Simulation summary

Crystal, Symmetry, Case, Functional, Result
hexagonal Sc3NSe3, P-62m, uniaxial strain ε = -1.5% along [11-20], CHGNet 0.3.0 (machine-learned potential), "strain energy 0.981 meV atom⁻¹; σ (uniaxial, tension positive) -1.043 GPa"
Mg4CdZnAs4, Pm, -, DFT-PBEsol, m_e* 0.05 m₀